Q: What does DFT-r2SCAN give for GeV4O8 (F-43m, no. 216) (element: Li)?
A: The mean binding energy of Li in the voids is 3.09 eV, the mean voltage on filling with Li is 3.09 V, the swelling on filling with Li is 2.0 %, the energy above rivals once filled with Li is 55 meV per atom and the largest strain on filling it with Li is 1.2 %.

Q: What does DFT-r2SCAN give for vanadium sesquioxide (Fddd, no. 70) (element: Li)?
A: The mean binding energy of Li in the voids is 2.17 eV, the mean voltage on filling with Li is 2.17 V, the swelling on filling with Li is 2.7 %, the Li atoms taken up per formula unit is 0.5 and the energy above rivals once filled with Li is 18 meV per atom.

Q: What does DFT-r2SCAN give for Nb7O8 (Cmmm) (element: Li)?
A: The mean binding energy of Li in the voids is 1.02 eV, the mean voltage on filling with Li is 1.02 V, the swelling on filling with Li is 3.0 % and the energy above rivals once filled with Li is 93 meV per atom.